amorphous InGaZnO4, Zn atom (bonded to 4 O and 1 H; to 5 O without the defect; 2.15 Å from the defect) at an O vacancy holding one H (charge +1; as H on metal; the missing O was bonded to 1 In, 2 Ga and 1 Zn; nearest metals Ga at 1.8 Å, Zn at 2.1 Å, In at 2.3 Å, Ga at 2.3 Å and Ga at 3.4 Å) by HSE06 on r2SCAN geometries (remark: such values missed their lab check; a learned potential made the glass) → ⁶⁷Zn quadrupolar coupling constant C_Q 29.7 MHz
gas-phase reaction Cu(Me-amd)2 → Cu(Me-amd) + Me-amd, Me-amd: N,N'-dimethylacetamidinato by PBE0-D3(BJ) → Cu-L bond length in the reactant (L = leaving ligand, bound through N) 1.985 Å, Wiberg-Mayer bond order to the leaving group (total) 0.64, sum of Bader atomic charges over the leaving ligand in the reactant -0.55 e, bond snapping energy (electronic, unrelaxed fragments) 325 kJ/mol
Au(111)/w-AlN(0001)/Au(111) capacitor in short circuit, 8 cation planes thick, fcc Au strained to fit the film, abrupt single-domain model, at the interface that the polarization points away from by r2SCAN+rVV10 (remark: not checked against measurements; the electrode is strained by up to 6.6%) → N_contacts/A for N(film)–Au(electrode) 12.0 per nm², shortest N(film)–Au(electrode) distance 2.15 Å, average N(film)–Au(electrode) bond length 2.15 Å
gas-phase dissociative ionization e⁻ + Ge(OH)(hfac) → Ge(OH) + hfac⁺ (rearranged) + 2 e⁻, hfac: hexafluoroacetylacetonato by ωB97M-V//ωB97X-D3(BJ) (remark: not checked against measurements) → thermodynamic energy threshold E_thr at 0 K 14.19 eV
Si vacancy near the Si3N4/Si(001) interface, 5.5 Å from interface 2 into the Si, bonded to 4 Si atoms by HISS (remark: one site in one model; the same calculation in HSE06 missed its lab check) → Et − Ev (0/-1), Si 1.33 eV
EtSH adsorbed on fluorinated bixbyite In2O3(111), with 3.4 bridging F per nm², coverage 0.56 per nm², intact by RPBE-D3//r2SCAN+rVV10 (remark: not checked against measurements) → electronic adsorption energy ΔE_ads, exothermic negative -0.98 eV
clean RuAl(110) surface, surface Ru atom (bonded to 6 Al and 4 Ru, and to Si of the adsorbate; level with the adsorbate-free surface's top heavy atom) beside reacted SiF4 (split into F3Si (on Ru) and F (on Al and Ru)), θ = 1.00 nm⁻² by PBEsol ΔSCF on r2SCAN+rVV10 geometries (remark: its lab check passed, but had no case like this; its calibration, in a metal, may not carry over; other products may be lower) → Ru 3d5/2 binding energy (referenced to the Fermi level, calibrated to one measured line) 278.88 eV
Cu3Sn (P63/mmc), r2SCAN structure by HSE → Sharvin conductance per unit area through the (0001) plane 0.716 ×10¹⁵ S/m², Sharvin conductance per unit area through the (10-10) plane 0.728 ×10¹⁵ S/m², Sharvin conductance per unit area through the (11-20) plane 0.748 ×10¹⁵ S/m², Sharvin conductance per unit area through the (10-11) plane 0.763 ×10¹⁵ S/m²
3C-SiC (F-43m), vacancy of C, in its lowest form at each charge by r²SCAN (remark: not checked against measurements) → relaxation volume of the defect with charge +1, electron chemical potential at the VBM -1.0 Å^3, relaxation volume ΔV_rel of the +1 charge state, Fermi energy at the conduction band edge -1.4 Å^3, lower bound over defect orientations of the formation energy change per unit tensile biaxial strain in the (001) plane, charge +1, Fermi level at VBM -38 meV/%, maximum dE_f/dε over defect orientations for biaxial tensile strain in the (001) plane, q = +1, EF at the VBM 133 meV/%, strain sensitivity of the defect formation energy under [110] uniaxial tensile stress, signed minimum over orientations (q = +1, Fermi level at VBM) -20 meV/%, maximum strain derivative of the defect formation energy over orientations, uniaxial tension along [110], charge state +1, Fermi level at the VBM 70 meV/%
SiHI(a) → SiH(a) + I(a) on the Mo(321) facet by rev-vdW-DF2 (remark: this method missed its lab check; the saddle is mainly another motion than the bond's breaking) → activation energy (Ea) relative to the adsorbed reactant state 0.13 eV
H-covered Si(001)-2×1, reaction H(g) + H* → H2(g) (abstraction by a radical) at a surface Si atom, 2.36 nm² cell by rev-vdW-DF2//r2SCAN+rVV10 (remark: not checked against measurements) → E(separated products) − E(separated reactants) -1.28 eV, reaction energy ΔE, separated reactants → adsorbed products (before desorption) -1.32 eV, product desorption energy 0.04 eV
wurtzite AlN, Mn in an interstitial position (Mn_i), chemical potentials referenced to the elemental phases by HSE (remark: a lower state may be missing; a hybrid suits this metal reservoir poorly; not checked against measurements) → energy of formation for net charge -1 with the electron chemical potential at the VBM 12.79 eV
atomic N adsorbed on clean Ta(110), θ = 0.81 nm⁻² by r2SCAN+rVV10 → length of the shortest adsorbate-to-surface N-Ta bond 2.02 Å
amorphous Si3N4 with 4.3×10¹⁴ cm⁻² NH2 and 4.3×10¹⁴ cm⁻² NH, reaction [C5HF6O2]* + MoO2Cl2 → Cl* + [C5HF6O2]MoO2Cl at a full inhibitor layer of hexafluoroacetylacetone (enol) (bound by Hhfac + NH2* → C5HO2F6* + NH3; 1.7 per nm²), less one molecule per cell,, 1.16 nm² slab cell, gas phase at 10 Pa by transition-state theory on HSE06-D3(BJ)//r2SCAN+rVV10 (remark: not checked against measurements; its edge-sharing tetrahedra may be unusually reactive; one patch of a glass that a learned potential made; the slab has a lower form; with estimated vibrations) → log10 of the net rate per site in s⁻¹ at 250 °C, ignoring competing reactions -14.4, log10 of the net rate per site in s⁻¹ at 400 °C, ignoring competing reactions -11.2, log10 of the net rate per site in s⁻¹ at 550 °C, ignoring competing reactions -9.2
clean C54 TiSi2(001) surface, C atom (bonded to 3 H and C) of intact adsorbed C2H6, θ = 0.64 nm⁻² by r2SCAN+rVV10 (remark: the thin slab distorts; the surface is metastable, as it has a lower form) → carbon–hydrogen bond length 1.09 Å, C–C bond length 1.52 Å, height above the topmost non-hydrogen atom of the adsorbate-free surface 3.6 Å
gaseous WCp2H2, name: bis(cyclopentadienyl)dihydridotungsten by binary-encounter-Bethe (BEB) theory on Hartree-Fock orbitals with an ωB97M-V threshold (remark: not checked against measurements; Hartree-Fock's electronic state may differ from DFT's) → total electron-impact ionization cross section Q_ion(8 eV) 0.682 Å², total electron-impact ionization cross section Q_ion(10 eV) 1.49 Å², total electron-impact ionization cross section Q_ion(12 eV) 3.53 Å², total electron-impact ionization cross section Q_ion(15 eV) 6.65 Å², total electron-impact ionization cross section Q_ion(20 eV) 12.5 Å², total electron-impact ionization cross section Q_ion(30 eV) 20.9 Å²
bare W(110), reaction WCl5 → WCl4* + Cl* at a full inhibitor layer of (dimethylamino)trimethylsilane (bound by SiMe3(NMe2) → SiC5H14N* + ½ H2; 2.0 per nm²), less one molecule per cell,, 1.48 nm² cell by r2SCAN+rVV10 (remark: not checked against measurements; other bonds change too) → E(adsorbed products) − E(separated reactants) -7.22 eV
tetragonal (P42/nmc) ZrO2 with Se on 6.25% of the anion sites, unstrained Zr32O60Se4 supercell by r2SCAN+rVV10 (remark: not checked against measurements; the tetragonal cell is distorted, and is tetragonal only on average; the cell is held, and may deform if free) → mean optical dielectric constant 5.58
BaRhIn2 (Cmcm, no. 63), r2SCAN-optimized geometry with lattice parameters a < c < b by HSE06 + Boltzmann transport with a constant mean free path (remark: not checked against measurements) → transverse orbital magnetoresistance ratio averaged over three axes for field times mean free path of 100 T nm 2.6 %, transverse orbital magnetoresistance ratio averaged over three axes for field times mean free path of 1000 T nm 56 %, longitudinal Lorentz-force magnetoresistance Δρ/ρ0 (three-axis mean, B × mean free path = 100 T nm) 1.0 %, longitudinal Lorentz-force magnetoresistance Δρ/ρ0 (three-axis mean, B × mean free path = 1000 T nm) 15 %
SiClOC(CH3)(CHC(CH3)(O)) adsorbed on the Si termination of IrSi(011) (unit cell with b < a < c) by rev-vdW-DF2 (remark: this method missed its lab check) → formation energy, gas references CH4, H2O, SiH4, HCl and H2 0.80 eV
gas-phase reaction Hf(N(CH3)2)3Cp + HOSiH2OSiH2OH → Hf(OSiH2OSiH2OH)(N(CH3)2)3 + CpH, path: proton relay through the neighboring OH; second reactant: a molecular model of a pair of neighbouring silanols; surface modeled: silica by ωB97M-V//ωB97X-D3(BJ) → Eckart tunneling coefficient of the highest-lying transition state at 100 °C 2.6, Eckart tunneling coefficient of the highest-lying transition state at 200 °C 1.8, Eckart tunneling coefficient of the highest-lying transition state at 300 °C 1.5, Eckart tunneling coefficient of the highest-lying transition state at 400 °C 1.3
hydroxylated m-ZrO2(-111) at a bridging OH coverage of 4.5 nm⁻², Cl atom (bonded to Si, and to Zr of the surface) of intact adsorbed SiMe3Cl, θ = 0.75 nm⁻² by r2SCAN ΔSCF on r2SCAN+rVV10 geometries (remark: its lab check passed, but had no case like this; at best metastable, as a reacted form is lower) → Cl 2p3/2 BE (vs. E_vac of the adsorbate-free surface, one-point calibration to experiment) 204.79 eV
a 3-atom Mo cluster on bare monoclinic HfO2(-111), lowest flat-lying form by r2SCAN+rVV10 (remark: the flat form isn't level) → closest Mo···Mo contact within the cluster 2.16 Å, min. distance to a surface oxygen atom 2.09 Å, net Bader charge of the cluster 0.62 e, cluster net spin magnetic moment from Hirshfeld analysis 0.0 Bohr magnetons, E_adh, frozen free-cluster reference (positive = bound) 5.20 eV
α-Al2O3 (R-3c, no. 167), vacancy–Cl defect pair (V_Al–Cl_O), charge +1, spin 1/2, about C1 symmetry, nucleus: O with 3 Al at 1.88 to 1.92 Å, with the most spin by HSE (remark: the ground state is unsure) → isotropic ¹⁷O hyperfine constant A_iso -73.2 MHz, ¹⁷O axial hyperfine parameter b with A∥ = a + 2b -109 MHz, quadrupolar coupling constant χ of oxygen-17 -10.9 MHz, ηQ 0.27, Voronoi atomic spin population ρ 0.665 electrons, local s-channel spin population (PAW-sphere projection) 0.014 electrons
the second transition state in the aqueous cleavage of the B-N bond of B(OH)2-NHBH2 (a cluster model of boron nitride) by F⁻, 3 further explicit waters, etchant at 1 mol/L, associative path; at this point: B-N breaks and H transfer by ωB97M-V/SMD//B3LYP-D4 → Wiberg bond index of the B–N bond to the leaving group 0.34, IAO charge on the central B atom 0.97 e, IAO-derived partial atomic charge on the N being displaced -0.79 e
Mn–Lu pair (neutral atoms, isolated), lowest electronic state found, relative to the separated-atom limit by scalar-relativistic PBE0 (remark: not checked against measurements) → interatomic potential energy U(r) at r = 1.3 Å 26.21 eV, interatomic potential energy U(r) at r = 1.4 Å 16.18 eV, interatomic potential energy U(r) at r = 1.5 Å 9.822 eV, interatomic potential energy U(r) at r = 1.6 Å 6.115 eV, interatomic potential energy U(r) at r = 1.8 Å 2.427 eV, interatomic potential energy U(r) at r = 2 Å 0.798 eV
Al(N(CH3)2)Br* → AlBr* + N(CH3)2* on the Al-terminated Al3Ta(110) surface by harmonic transition-state theory on r2SCAN+rVV10//rev-vdW-DF2 (remark: the same calculation in rev-vdW-DF2 missed its lab check on barriers; the surface itself rearranges) → log10 of the reverse rate constant in s⁻¹ at 300 °C, per site at unit coverages 9.4
aluminum at the Σ5 (210)[001] symmetric tilt grain boundary in fcc iridium, solute at the most compressed Ir site of the GB, 1 atom per 0.83 nm² by r²SCAN (remark: this method missed its lab check) → ΔE_seg (bulk Ir substitutional reference, negative = exothermic segregation) -0.03 eV
In-Ga-Zn oxide (amorphous, 1:1:4 metal atomic ratio), In atom (bonded to 5 O; 3.80 Å from the defect) at interstitial H (charge +1; as a hydroxyl; nearest metals Zn at 2.3 Å, Zn at 2.5 Å, Zn at 2.5 Å, In at 2.6 Å and Ga at 2.7 Å) by HSE06 on r2SCAN geometries (remark: such values missed their lab check, which had only other elements; a learned potential made the glass) → ¹¹⁵In NQCC (C_Q) -287 MHz
second transition state in the aqueous cleavage of the Ga-O bond of Ga(OH)2(H2O)-OGa(OH)2(H2O) (a cluster model of Ga2O3) by H2O2 (keeping its O-O bond), 3 further explicit waters, etchant at 1 mol/L, a path on which the metal first binds the new group; at this point: 2 H transfers by B3LYP-D4/C-PCM → Ga-O bond distance (bond to the leaving group) 1.887 Å, magnitude of the imaginary wavenumber 435 cm⁻¹
gas-phase dissociative ionization e⁻ + Mo(O)MeCl → MoMeCl + O⁺ + 2 e⁻ by PBE0-D3(BJ)//ωB97X-D3(BJ) (remark: not checked against measurements) → thermodynamic energy threshold E_thr at 0 K 20.26 eV
clean TiN(100) surface, MoO2Cl2 adsorbed on a full inhibitor layer of aniline (bound by aniline → C6H6N* + ½ H2; 4.5 per nm²), 1.78 nm² slab cell, gas phase at 10 Pa by transition-state theory on rev-vdW-DF2//r2SCAN+rVV10 (remark: not checked against measurements; it binds more strongly between the inhibitors; its electronic state is in doubt; with estimated vibrations) → log10 of the equilibrium fractional coverage by the intact molecule at 400 °C, ignoring reactions -10.7